Computed values

With DFT-PBEsol, we obtain for EuAuBi (#194) a theoretical energy band gap of 0.00 eV.
Calculations on ZrTa3Al2 (Fmm2) with DFT-PBEsol yield a density of states within about 0.2 eV of the Fermi energy of 0.489 states/eV per atom.
Calculations on CuSbF6 (P3m1) with DFT-PBEsol yield an E$_{form}$ of -1.98 eV per atom.
Calculations on IrGa$_2$Al$_6$ (#189) with hybrid DFT (HSE06) yield a theoretical energy band gap of 0.00 eV.
With PET-OMat-S (machine-learned potential), we obtain for Sc$_2$Se$_2$Te (#71) (+0.5% biaxial strain in the (001) plane) a mean atomic volume of 27.4 Å^3/atom.
With DFT (r2SCAN), we obtain for ZrTi$_3$Ge$_2$ (#42) (+0.8% uniaxial strain along [100]) a lattice constant a of 5.207 Å, a cell length b of 9.040 Å, a c-axis length of 8.795 Å, a density ρ of 6.099 g/cm3, a mean NN distance of 2.669 Å and a minimum distance from Ge to its nearest neighbors of 2.603 Å.
Calculations on Mg$_2$HfPb (#123) with HISS yield a density of states within about 0.2 eV of the Fermi energy of 0.334 states/eV per atom and an average v$_F$ of 7.601 10⁵ m/s.
Calculations on Sb$_7$AlN$_4$P$_4$ (#156) with PET-OMat-S (machine-learned potential) yield a mean atomic volume of 25.7 Å^3/atom.